Simulation summary

dissociation of adsorbed SiCl2F into adsorbed SiCl2 and F on the Co/Si-terminated CoSi(100) surface
functional: optB88-vdW//rev-vdW-DF2
remark: not checked against measurements
ΔE_rxn (species adsorbed separately): 0.57 eV